DFT results

crystal; system; functional; remark; reaction energy for cluster(N) → cluster(N−1) + isolated adatom, all adsorbed [eV]
Sn_3/NH-TiN(111) (full NH layer on the next N sites); lowest-energy structure found, unreacted with the surface; r2SCAN+rVV10; "this method missed its lab check; includes a change of depth between the clusters; an idealized termination"; -0.10
a 5-atom Cu cluster on α-cristobalite SiO2(101) with 2.4 OSiMe3 and 2.4 OH per nm²; lowest form found, unreacted with the surface; r2SCAN+rVV10; "this method missed its lab check; an atom lies within the surface; may include a change of the surface itself; includes the cost of raising sunken adatoms to the surface; rests on an intact structure that is metastable against reacting with the surface"; 1.77